DFT results

ordered LaSe0.5S0.5 [R-3m, #166] by r²SCAN -> total magnetic moment per atom 0.00 μB per atom